First-principles data

Calculations on rhombohedral B3AlPSb3 in R3m with HSE06 yield a DOS near E_F (about ±0.2 eV) of 0.134 states/eV per atom. With LDA, we obtain for tetragonal Ba2TiTaO6 in P4/mmm a DOS near E_F (about ±0.2 eV) of 0.223 states/eV per atom. With MS-PBEl, we obtain for tetragonal PtRhAl2 in I-4m2 a DOS near E_F (about ±0.2 eV) of 0.418 states/eV per atom and a Fermi velocity averaged over the Fermi surface of 5.644 10⁵ m/s. Calculations on VCrB2 in Amm2 (at 10 GPa) with AM05 yield a DOS near E_F (about ±0.2 eV) of 0.525 states/eV per atom and a Fermi velocity averaged over the Fermi surface of 3.660 10⁵ m/s. Calculations on rhombohedral Nb2AlC in R3m with vdW-DF3-opt2 yield a DOS near E_F (about ±0.2 eV) of 0.391 states/eV per atom and a Fermi velocity averaged over the Fermi surface of 4.857 10⁵ m/s. With rMS-RPBEl, we obtain for cubic TiIrPdCu in F-43m a DOS near E_F (about ±0.2 eV) of 0.311 states/eV per atom and a Fermi velocity averaged over the Fermi surface of 4.094 10⁵ m/s. With r2SCAN, we obtain for tetragonal MgNi2Al in P4/mmm (+2.25% uniaxial strain along [110], other dimensions held) a DOS near E_F (about ±0.2 eV) of 0.546 states/eV per atom, a Fermi velocity averaged over the Fermi surface of 4.870 10⁵ m/s, an elastic strain energy of 4.401 meV atom⁻¹ and a uniaxial stress σ (positive in tension) of 4.945 GPa. With OFR2, we obtain for tetragonal ScRhPt2 in P4/mmm (+1% uniaxial strain along [100]) a DOS near E_F (about ±0.2 eV) of 0.832 states/eV per atom, a Fermi velocity averaged over the Fermi surface of 4.265 10⁵ m/s, an elastic strain energy of 1.030 meV atom⁻¹ and a uniaxial stress σ (positive in tension) of 2.172 GPa. With MS2, we obtain for monoclinic Sc4PAsBi2 in P2/m (at 1.5 GPa) a DOS near E_F (about ±0.2 eV) of 0.251 states/eV per atom. With rVV10, we obtain for trigonal Zr2S3Te in P3m1 a DOS near E_F (about ±0.2 eV) of 0.270 states/eV per atom, a G_VRH of 17.24 GPa, a Young's modulus (Voigt–Reuss–Hill average) of 44.37 GPa, an elastic modulus C11 of 103.0 GPa, an elastic modulus C12 of 25.21 GPa and an elastic modulus C13 of 13.89 GPa. With r2SCAN, we obtain for hexagonal V4SnN2O in P-6m2 (on the lattice of Ti4SnN2O) a DOS near E_F (about ±0.2 eV) of 0.950 states/eV per atom. With r²SCAN+SOC, we obtain for trigonal Nb2W3Mo4 in P-3m1 (+0.5% biaxial strain in the (0001) plane) a DOS near E_F (about ±0.2 eV) of 0.433 states/eV per atom.